Computed values

4H-silicon carbide in P6₃mc, V_Si–Cl_C pair, Si_h–C_k site pair, total magnetization 1 μ_B (q = +2) and 2 μ_B (q = +1) by HISS (remark: the spin is unsure; may be a broken-symmetry spin state; such values missed their lab check) → vertical emission energy for radiative capture of an electron by the defect in charge state +2 2.01 eV, vertical photoionization energy for electron emission from charge state +1 2.82 eV, photon energy of vertical emission on hole capture at charge +1, if radiative 0.86 eV, optical ionization energy (vertical) for hole detrapping from charge +2 1.67 eV
monoclinic hafnium oxide in P2₁/c, V_O–N_O pair, first O site 4-coordinate by Hf, mean 2.20 Å, second O site 4-coordinate by Hf, mean 2.20 Å, spin-only moments 0 μB (charge -1) and 1 μB (charge -2), charge -2 in a higher-lying local minimum by r²SCAN (remark: the pair isn't bound at some charges; one charge would lose its carrier to a band; the host also self-traps holes; such energies were too low in their lab check) → photon energy of vertical emission on hole capture at charge -2, if radiative 4.08 eV